Calculated properties

We ran r2SCAN+rVV10 on Sc2Ni2Ge [Immm] (+2% biaxial strain in the (010) plane) and found that its density of states within about 0.2 eV of the Fermi level is 0.656 states/eV per atom, its energy relative to the unstrained cell is 8.675 meV/atom and its mean in-plane stress, positive in tension is 4.389 GPa. We ran MS0 on Mo2RuAl [Immm] and found that its density of states within about 0.2 eV of the Fermi level is 0.443 states/eV per atom and its mean Fermi velocity is 5.118 10⁵ m/s. When MnPbAl2 [I4/mmm] (on the lattice of MnGaAl2) is calculated with LAK, the density of states within about 0.2 eV of the Fermi level is 0.277 states/eV per atom, the mean Fermi velocity is 7.568 10⁵ m/s, the spin polarisation near the Fermi level is 19.77 % and the largest spin moment on one atom is 3.032 μB. When Ag$_3$CuAl$_6$ [P-3m1, no. 164] is calculated with LDA, the density of states within about 0.2 eV of the Fermi level is 0.266 states/eV per atom. When PtCd$_2$ [Cmcm, no. 63] (at the lattice parameters of PtAg$_2$) is calculated with HISS, the density of states within about 0.2 eV of the Fermi level is 0.244 states/eV per atom. We ran r2SCAN on TaRh$_2$Ru [P4/mmm, no. 123] (at the lattice parameters of TaRh$_2$Ni) and found that its density of states within about 0.2 eV of the Fermi level is 0.709 states/eV per atom, its mean Fermi velocity is 5.088 10⁵ m/s, its Drude plasma energy (mean over directions) is 6.390 eV, its Drude plasma energy (in the basal plane) is 6.184 eV, its Drude plasma energy (along c) is 6.783 eV and its resistivity times mean free path, ρλ (mean over directions) is 6.965 10⁻¹⁶ Ω m². When LiO$_8$ [C2, no. 5] (under biaxial strain of -2.4% in the (001) plane) is calculated with HSEsol (remark: doubtful: the k-mesh, or the interpolation on it, may be too coarse), the density of states within about 0.2 eV of the Fermi level is 0.180 states/eV per atom. When SrCaCuGa [Amm2, no. 38] (at the lattice parameters of SrCaPdGa) is calculated with PBEsol, the density of states within about 0.2 eV of the Fermi level is 0.814 states/eV per atom, the mean Fermi velocity is 3.841 10⁵ m/s, the Drude plasma energy (mean over directions) is 4.162 eV and the resistivity times mean free path, ρλ (mean over directions) is 14.45 10⁻¹⁶ Ω m². When PdTe [P4$_2$/mmc, no. 131] is calculated with r2SCAN, the density of states within about 0.2 eV of the Fermi level is 0.142 states/eV per atom, the Drude plasma energy (mean over directions) is 2.663 eV, the Drude plasma energy (in the basal plane) is 2.482 eV, the Drude plasma energy (along c) is 2.994 eV, the resistivity times mean free path, ρλ (mean over directions) is 50.68 10⁻¹⁶ Ω m² and the resistivity times mean free path, ρλ (in the basal plane) is 56.00 10⁻¹⁶ Ω m². We ran r2SCAN+rVV10 on Ga2Se2Te [R3m] and found that its density of states within about 0.2 eV of the Fermi level is 0.252 states/eV per atom. When MnFe$_2$Si [Fm-3m, no. 225] (+1.2% [110]/[001] shear strain) is calculated with MS2, the density of states within about 0.2 eV of the Fermi level is 0.818 states/eV per atom, the mean Fermi velocity is 1.599 10⁵ m/s, the spin polarisation near the Fermi level is 99.93 % and the largest spin moment on one atom is 2.332 μB. When HfMo [Cmme, no. 67] is calculated with r2SCAN, the density of states within about 0.2 eV of the Fermi level is 0.978 states/eV per atom and the mean Fermi velocity is 3.929 10⁵ m/s. When Lu2Ga [I4/mmm] (on the lattice of Y2Ga) is calculated with AM05, the density of states within about 0.2 eV of the Fermi level is 0.805 states/eV per atom and the mean Fermi velocity is 3.324 10⁵ m/s. When BaNiPF [P4/nmm, no. 129] is calculated with r2SCAN+SOC, the density of states within about 0.2 eV of the Fermi level is 0.376 states/eV per atom. We ran r2SCAN on HfNb$_2$ [Cmmm, no. 65] and found that its density of states within about 0.2 eV of the Fermi level is 1.248 states/eV per atom. When Mg$_4$PdAl [I422, no. 97] is calculated with LDA, the density of states within about 0.2 eV of the Fermi level is 0.322 states/eV per atom.